columbite TiO2, (100) surface, 4.6 Å film by PBE → mean distance to the nearest neighbour 1.796 Å, distance between the film's outermost nuclei 4.362 Å, shortest distance between two atoms 1.783 Å
S1 Sb2 Se1 Te1 (P21/m, No. 11) by SevenNet-0 (machine-learned potential) → volume 31.4 Å³/atom
In1 S1 (C2/m, No. 12), freestanding sheet, 1 layer by HSE06@PBE → calculated band gap 2.75 eV; vs experiment: bulk In1 S1 (orthorhombic, Pnnm): band gap = 1.9 eV
zinc-blende CdSe (F-43m), (110) surface, 11.0 Å film by HSE06@PBE → ionization energy 6.24 eV; vs experiment: CdSe (phase not stated): ionisation energy = 6.62 eV (single crystal, (110) face, 1x1 surface)